Simulation summary

[LAK on r2SCAN geometries] amorphous InGaZnO₄, Ga atom (neighbours O at 1.83, 1.83 and 1.85 Å; nearest metal Zn at 3.03 Å; 1.85 Å from the defect) with the most spin in its sphere at an O vacancy (charge +1; the missing O was bonded to 1 In, 1 Ga and 1 Zn; nearest metals Ga at 1.9 Å, Zn at 2.3 Å, In at 2.5 Å, Zn at 3.2 Å and In at 3.4 Å) (remark: a learned potential made the glass; it may ionize in a larger cell; this form is never the stable one in HSE06): s contribution to the local spin moment in the PAW sphere = 0.099 electrons, p-projected spin density integrated over the atomic PAW sphere = 0.095 electrons, d spin density integrated over the atom's PAW sphere = 0.005 electrons
[rev-vdW-DF2//r2SCAN+rVV10] NH₂/NH-terminated amorphous Si₃N₄ (4.3 NH₂/nm², 4.3 NH/nm²), reaction N-H* + TiBr4 → N-TiBr3* + HBr, cell footprint 1.16 nm² (remark: not checked against measurements; its edge-sharing tetrahedra may be unusually reactive; one patch of a glass that a learned potential made; the slab has a lower form): overall reaction energy, separated reactants to separated products = -0.25 eV